First-principles data

## Ge(100)-(2×1) with H-Ge-Ge-H dimers versus OH-terminated amorphous SiO2 (4.1 groups/nm²), initial uptake of tricarbonyl(trimethylenemethane)ruthenium with no inhibitor, precursor at 10 Pa
transition-state theory on optB88-vdW//r2SCAN+rVV10 (no better than guessing on published processes) results
remark: r2SCAN+rVV10 missed its lab check on sticking probabilities; first steps on ideal surfaces, not a film's selectivity; one patch of a glass that a learned potential made; the reference surface relaxed to a lower form; the slab has a lower form; this approach missed its lab check on selectivity
log10 of the ratio of the uptake rate on H-terminated Ge to that on SiO2 at 150 °C: -8.5